Formula, Space group, Functional, Calculated band gap [eV]
BaV3Au, C2/m, r2SCAN meta-GGA, 0.0
B2As, Fddd, HSE06 hybrid DFT, 2.3
ZnGe2(NH3)2(CH3)2SeS3, P1, HSE06 hybrid DFT, 3.1
CoTa2O7, C2/m, HSE06+D3, 2.8